DFT results

We ran r2SCAN+rVV10 on a freestanding (111)-oriented HfO2 thin film 3 cation layers thick, cut from the ferroelectric orthorhombic Pca2_1 phase (polar axis c, with 4 × (O replaced by 2 F) on each face per 45 Å² cell) (remark: not checked against measurements; includes the effect of the field from its faces' net charge; it may have no barrier to the lower form; only metastable) and found that its excess normal force per unit width per face along the 7.11 Å cell edge (positive in tension) is -0.49 N/m, its surface excess stress per side of the slab, at right angles to the 7.11 Å cell axis (negative if compressive) is -0.22 N/m and its magnitude of the excess shear force per unit length per face along the 7.11 Å cell edge is 0.14 N/m.